| Formula | Symmetry | Case | expt. | Functional | ΔH_f [eV/atom] |
|---|---|---|---|---|---|
| YMgIr₂BeZn | Cm | - | - | r²SCAN | -0.6 |
| Re₂Si (rhenium silicide) | Pnma | - | - | r²SCAN | -0.2 |
| AuHfTiO₅ (gold hafnium titanium oxide) | Pbcn | - | - | HSE06 | -2.5 |
| Cu-Bi compound CuBi | Cmcm | - | - | optB86b-vdW | 0.1 |
| Sc3MgSi | P21/c | - | - | r²SCAN | -0.4 |
| TiSi₂O₅ | P1̄ | - | - | r2SCAN+U | -3.0 |
| Hf-Ga compound HfGa | C2/c | spin-restricted | - | r²SCAN | -0.5 |
| Mg-Hf-Zn compound MgHfZn₂ | R3̄m | - | - | r²SCAN | -0.2 |
| Cs₃FeI₃Br₂F | Pc | - | - | r2SCAN+U | -1.6 |
| LaVF7 | P-1 | - | - | r2SCAN+U+rVV10 | -3.7 |
| Co₂HfSnO₆ (cobalt hafnium tin oxide) | Pmn2₁ | - | - | r2SCAN+U+rVV10 | -2.2 |
| NbNi₃Se₅ (niobium nickel selenide) | Pmn2₁ | - | - | r2SCAN+rVV10 | -0.5 |
| Ti₄MnNi₃Pb₂Sb₂ | Cmm2 | - | - | PBEsol | -0.4 |
| farringtonite-type Co₃(PO₄)₂ | - | - | - | r2SCAN+U | -2.0 |
| MgSi₂Se₅ | I4̄2d | - | - | r2SCAN+rVV10 | -0.7 |
| In₂Te₃ (indium telluride) | Imm2 | - | In2Te3 (cubic, F-43m): formation enthalpy = -191.6 kJ/mol (298 K) | r2SCAN+rVV10 | -0.4 |
| Cu2Hf2O5 | P1 | - | - | r²SCAN | -2.6 |
| KSrV₂O₅F | P4/mmm | - | - | r²SCAN | -2.9 |
| CuFeVO₅ (copper iron vanadium oxide) | Pnma | - | - | r²SCAN | -1.8 |
| Fe-Rh-Pt compound Fe₆Rh₂Pt | P3̄m1 | - | - | r²SCAN | -0.2 |
| CuGaMo₂O₈ (copper gallium molybdenum oxide) | P2/c | - | - | r²SCAN | -1.9 |
| CuFeSc₂O₆ (copper iron scandium oxide) | Amm2 | - | - | r2SCAN+U | -2.5 |
| MoGa2B | P-1 | - | - | r²SCAN | -0.2 |
| Sr2TiGeO6 | I41/amd | - | - | r²SCAN | -3.0 |